Computed values

Compound; Symmetry; Functional; Result
CsLiIrF6; P312, trigonal; r²SCAN; "electron DOS effective mass 14 m₀; conduction band effective density of states N_c at 300 K 1.3e+21 per cm³; gap to the next-higher conduction band in the same spin channel 2.78 eV; opposite-spin CB edge relative to the overall CB minimum 2.63 eV; valence-band hole effective mass 40 m₀; density of states effective mass of holes 14 m₀"
Sr7ZrSi6O21; R-3; r²SCAN; elastic constant C15 -5.2 GPa
CdAl2Te2Se2; P1, triclinic; r²SCAN+rVV10; CBM effective mass 0.22 m₀
Mg2IrPt; P4/mmm, tetragonal; r²SCAN; "partial DOS of Ir 5d states at E_F per eV and Ir atom 0.37; partial DOS of Pt 5d states at E_F per eV and Pt atom 0.18"